DFT results

Within r²SCAN, Sc$_2$CoPt$_9$ (space group No. 123) is found to have a net magnetic moment of 0.00 μB per atom.

Within r²SCAN, BaMgIn (space group No. 44) is found to have a net magnetic moment of 0.07 μB per atom.

Within r²SCAN, ScHfFe$_2$ (space group No. 123) is found to have a net magnetic moment of 0.00 μB per atom.

TaCoGa (space group P-62m) was studied in r²SCAN, where its net magnetic moment equals 0.33 μB per atom.